DFT results

SnGa2O4 (#40) by DFT (PBEsol) => cell volume per atom 14.8 Å3/atom
Ni4Hg3Sn3 (#10) by r2SCAN meta-GGA => electronic density of states near the Fermi level (within about 0.2 eV) 0.468 states/eV per atom